formula	symmetry	theory	calculated bandgap energy [eV]
orthorhombic Al2BiY6	No. 71	r2SCAN	0.0
trigonal Cu2PdTe6	No. 162	HSE06	0.0